Computed values

[PBEsol] Ce-alloyed polar Pca2₁ HfO2 with Ce on 6.25% of cation sites, -1% biaxial strain relative to the polar phase's (001) plane, lowest-energy orientation for this phase, one Hf30Ce2O64 SQS cell (remark: not checked against measurements): calculated Eg (counting any defect levels) = 2.14 eV
[transition-state theory on rev-vdW-DF2//r²SCAN+rVV10] clean W(110), reaction SiH(NMe2)3 → Si(NMe2)3* + H* (SiH(NMe2)3 = tris(dimethylamino)silane) at a full inhibitor layer of butanethiol (bound by BuSH → C4H9* + S* + ½ H2; 2.7 per nm²), supercell area 1.48 nm², p_gas = 10 Pa (remark: not checked against measurements; with estimated vibrations): activation energy of the reaction from the adsorbed state, from the local Arrhenius slope at 250 °C = 1.69 eV, log k (base 10, k in s⁻¹) for the surface reaction from the adsorbed state at 250 °C = -5.9, log10(k_−1/s⁻¹) for the reverse step at 250 °C = -1.5, log10 γ (γ = reaction probability per collision) at 250 °C = -17.6
[HSE06 on r²SCAN geometries] a-In–Ga–Zn–O with cation ratio In:Ga:Zn = 5:1:3, O atom (bonded to 3 In and 1 Zn at 2.02 to 2.22 Å), melt-quench model no. 2, without defects (remark: such values missed their lab check; a learned potential made the glass): ¹⁷O quadrupolar coupling constant C_Q = 2.94 MHz
[r²SCAN+rVV10 with PBEsol's Born charges and ε∞] rutile-structured TiO2 with 1 magnesium substituted for titanium and 1 missing oxygen atom per 8 formula units, (110) film with in-plane lattice fixed to MoO2, most favorable arrangement found, P1 symmetry, a ≤ b in the ideal rutile frame, one domain, fixed-cell response at 0 K (remark: this method missed its lab check; for one orientation of the dopants; the cell is polar, so this may be a frozen ferroelectric's response; undoped rutile TiO2 comes out much too soft): lowest principal static dielectric constant = 36.0, middle eigenvalue of the static dielectric tensor = 37.1, largest principal component of the total (electronic + ionic) static dielectric tensor = 53.5
[HSE06 ΔSCF on r²SCAN+rVV10 geometries] hydroxylated m-HfO2(-111) with terminal and bridging OH coverages of 2.3 and 2.3 nm⁻², surface Hf atom (bonded to 6 O, and to C of the adsorbate; 1.6 Å below the adsorbate-free surface's top heavy atom) beside intact adsorbed hexafluorobutadiene, θ = 0.76 nm⁻² (remark: its lab check passed, but had no case like this; its calibration, in a metal, may not carry over; a bond of the surface opens; less sure for a transition metal in a compound): Hf 4f7/2 BE (vs. E_vac of the adsorbate-free surface, one-point calibration to experiment) = 21.02 eV
[ωB97M-V without VV10//ωB97X-D3(BJ)] gaseous W(vinyl)F5, name: pentafluoro(vinyl)tungsten: permanent dipole moment (PDM) = 2.67 D
[PBEsol] single Si atom adsorbed on Ir(111) (remark: the same calculation in r2SCAN+rVV10 missed its lab check on barriers): ΔE_hop, easy direction = 0.331 eV
[ωB97X-D3(BJ)] gaseous H3PO3⁺, doublet, cation of: phosphonic acid: zero-point vibrational energy (ZPVE) = 1.160 eV, lowest harmonic vibrational wavenumber = 216 cm^-1, highest harmonic vibrational frequency = 3776 cm^-1